Simulation summary

Si–O bond cleavage in SiF₃-OSiF₃ (a cluster model of SiO₂) by HF in aqueous solution, 3 additional explicit H₂O, etchant at 1 mol L⁻¹, associative reaction path
functional: LC-ωPBE-D3(BJ)/SMD//B3LYP-D4
remark: this method missed its lab check
Gibbs energy barrier at 25 °C (largest rise from the reactants or any minimum reached first): 28.9 kJ/mol
log10 of the Eyring rate per bond in s⁻¹ (25 °C, 1 mol/L of etchant): 7.7

Si–H bond cleavage in SiHF₂-H by HF in aqueous solution, 3 additional explicit H₂O, etchant at 1 mol L⁻¹, associative reaction path
functional: ωB97M-V/C-PCM//B3LYP-D4
remark: this method missed its lab check
Gibbs energy barrier at 25 °C (largest rise from the reactants or any minimum reached first): 61.2 kJ/mol
log10 of the Eyring rate per bond in s⁻¹ (25 °C, 1 mol/L of etchant): 2.1

oxidation by aqueous H₂O₂ of the Si–Si bond in silicon modeled as a Si(SiH₃)₂(OH)–SiH₃ cluster, microsolvated by 2 additional waters, etchant at 1 mol L⁻¹, alternative to the lowest-energy path found, oxidation in a single step
functional: ωB97M-V/SMD//B3LYP-D4
remark: this method missed its lab check
Gibbs energy barrier at 25 °C (largest rise from the reactants or any minimum reached first): 111.3 kJ/mol

aqueous cleavage of the Ge-S bond of Ge(OH)3-SGeH3 (a cluster model of sulfur-passivated germanium) by H2O2 (keeping its O-O bond), 1 M etchant, 3 more waters treated explicitly, associative channel, distinct from the lowest-lying path found
functional: LC-ωPBE-D3(BJ)/SMD//B3LYP-D4
remark: this method missed its lab check
Gibbs energy barrier at 25 °C (largest rise from the reactants or any minimum reached first): 110.7 kJ/mol

Ge–Ge bond-breaking reaction between water and GeH₂(GeH₃)-GeH₃ (a cluster representing germanium) under aqueous conditions with HF as the assisting species, 3 additional explicit H₂O, etchant at 1 mol L⁻¹, alternative pathway (direct, no adduct) rather than the lowest found
functional: LC-ωPBE-D3(BJ)/SMD//B3LYP-D4
remark: this method missed its lab check; rough, as a constrained structure stands in for a saddle; ωB97M-V's barriers for Ge and SiGe are far above those from measured etch rates
Gibbs energy barrier at 25 °C (largest rise from the reactants or any minimum reached first): 186.4 kJ/mol

Si-O cleavage by aqueous acetic acid in a Si(OH)F₂-OSiH₃ cluster representing SiO₂, 1 M etchant, 3 more waters treated explicitly, associative channel, distinct from the lowest-lying path found
functional: r2SCAN-D4/SMD//B3LYP-D4
remark: this method missed its lab check
Gibbs energy barrier at 25 °C (largest rise from the reactants or any minimum reached first): 72.3 kJ/mol

reaction of H₃O⁺(aq) with the SiCN model cluster Si(NH₂)₃-NHCH₃ that hydrolyzes the Si–N bond, 3 additional explicit H₂O, etchant at 1 mol L⁻¹, associative reaction path
functional: ωB97M-V/SMD//B3LYP-D4
remark: this method missed its lab check; probably overstates the barrier, as another protonated group would leave first; ωB97M-V's Si-N barriers are far below those from measured etch rates
Gibbs energy barrier at 25 °C (largest rise from the reactants or any minimum reached first): 41.6 kJ/mol
log10 of the Eyring rate per bond in s⁻¹ (25 °C, 1 mol/L of etchant): 5.5

the aqueous cleavage of the Si-N bond of SiH2(NH2)-NHSiH3 (a cluster model of hydrogen-rich nitride or polysilazane) by acid hydrolysis with H3O⁺, 3 further explicit waters, etchant at 1 mol/L, associative path
functional: DLPNO-CCSD(T)/CBS//B3LYP-D4 plus ωB97M-V/SMD solvation
remark: this method missed its lab check; probably overstates the barrier, as another protonated group would leave first; rough, as its top isn't a saddle; ωB97M-V's Si-N barriers are far below those from measured etch rates
Gibbs energy barrier at 25 °C (largest rise from the reactants or any minimum reached first): 26.8 kJ/mol
log10 of the Eyring rate per bond in s⁻¹ (25 °C, 1 mol/L of etchant): 8.1